- isolated slab with 6 metal-atom layers built from bulk ferroelectric Pca21 ZrO2 in the (001) orientation, P along [001], double-sided H2O adsorption (2 per face) with 1 H⁺ removed at P+ and re-adsorbed at P−, all per 27 Å² cell: HSE06 on r²SCAN+rVV10 geometries (remark: not checked against measurements; rough, as the bare film leaves this phase) ΔE per cell for H2O uptake by the bare film (ΔE < 0 is favorable) -5.201 eV
- isolated slab with 2 metal-atom layers built from bulk ferroelectric Pca21 HfO2 in the (001) orientation, bulk P ∥ c, 2 H2O/face taken up in a 26 Å² cell, P+ and P− faces as cut: r²SCAN+rVV10 (remark: this method missed its lab check; the film left that phase as it relaxed, and what it became depends on the search; rough, as the bare film leaves this phase) [E(slab + n H2O) − E(bare slab) − n E(H2O)]/n -1.549 eV
- isolated slab with 6 metal-atom layers built from bulk ferroelectric Pca21 Hf0.5Zr0.5O2 in the (001) orientation, H2O coverage of 4 per 26 Å² on each side, polar axis along [001], Hf and Zr on alternating planes, faces identified by the as-cut polarization: r²SCAN on r²SCAN+rVV10 geometries (remark: the same calculation in r2SCAN+rVV10 missed its lab check; the film left that phase as it relaxed, and what it became depends on the search; rough, as the bare film leaves this phase) [E(slab + n H2O) − E(bare slab) − n E(H2O)]/n -1.059 eV